Computed values

Crystal & System & Theory & Remark & Result \\
\hline
Cl-terminated Si(001)-(2×1) & reaction GeH4(g) + Cl* → GeH3* + HCl(g) (exchange with a surface group; the two bonds swap partners) at a surface Ge atom next to Ge, cell cross-section 2.36 nm² parallel to the surface & r2SCAN+rVV10 & not checked against measurements & adsorption energy of the reactant before it reacts (negative values mean binding) -0.14 eV; ΔE_rxn from the separated reactants to the separated products 0.07 eV; reaction energy excluding product desorption (separated reactants to adsorbed products) 0.20 eV \\
Cl + Kr system (two neutral atoms in free space) & energies in the center-of-mass system, classical scattering by the repulsive branch of the lowest state identified & scalar-relativistic CCSD(T) & not checked against measurements & transport cross-section σtr at E = 100 eV 4.11 Å²; transport cross-section σtr at E = 300 eV 2.40 Å²; transport cross-section σtr at E = 1000 eV 1.14 Å² \\